Simulation summary

Within PET-OMat-S (machine-learned potential), tetragonal TiNbN (P4/nmm, tetragonal) is found to have a B_0 of 214 GPa.

MgZnO2 (P-4m2) (-1% biaxial strain in the (001) plane) was studied in rigid-ion Morse (force field), where its mean atomic volume equals 11.8 Å^3/atom.

Within MS-PBEl, hexagonal Sc3AlN (P6_3/mmc, hexagonal) is found to have a density of states N(E) averaged over approximately E_F ± 0.2 eV of 0.840 states/eV per atom.

Within MACE-MPA-0 (machine-learned potential), trigonal MgCd2S3 (P3m1, trigonal) (-3% biaxial strain in the (0001) plane) is found to have a ΔE vs. the undeformed cell of 13.08 meV atom⁻¹ and a ⟨σ_∥⟩ (tension positive) of -2.839 GPa.

Within HSE06, rhombohedral ScInS2 (R-3m, rhombohedral) is found to have a mean atomic volume of 22.8 Å^3/atom.

V6GeSn5 (P3m1) was studied in r²SCAN+rVV10 (remark: doubtful: the run may have ended in a false, metastable or unconverged electronic or spin state), where its density of states N(E) averaged over approximately E_F ± 0.4 eV equals 0.750 states/eV per atom, its spin polarization near E_F equals 15.10 % and its largest local magnetic moment (spin contribution) equals 2.082 μB.

In the lab, unstrained CaTiO3 (orthorhombic perovskite, Pnma) shows a smallest direct gap of 3.5 eV (Gamma-Gamma, approximate). Within HSE06, CaTiO3 (R-3) (on the lattice of CaZrO3) is found to have a theoretical lowest direct bandgap of 5.106 eV.

Within HSE06+D3, rhombohedral Sb2S2Se (R-3m, rhombohedral) (at 1 GPa) is found to have an a-axis lattice constant of 3.896 angstrom, a cell parameter along the c axis of 27.96 angstrom, a D_calc of 5.240 g/cm³, a mean nearest-neighbour distance of 2.705 angstrom, a minimum first-shell coordination distance d_min of S of 2.645 angstrom and a longest center-to-vertex distance in the S coordination polyhedron of 2.645 angstrom.

Within PBEsol, C3Si5 (R3m) (remark: without LO-TO splitting) is found to have an ω_max(Γ) of 817 cm^-1.

TiTa4 (R-3m) (-1.2% biaxial strain in the (0001) plane) was studied in HISS, where its density of states N(E) averaged over approximately E_F ± 0.2 eV equals 0.913 states/eV per atom, its ΔE vs. the undeformed cell equals 5.933 meV atom⁻¹ and its ⟨σ_∥⟩ (tension positive) equals -4.895 GPa.

Within rev-vdW-DF2, Hf4SiC2As (P-6m2) is found to have a density of states N(E) averaged over approximately E_F ± 0.2 eV of 0.338 states/eV per atom.

rhombohedral SrPdF6 (R-3, rhombohedral) was studied in N12, where its mean atomic volume equals 16.5 Å^3/atom.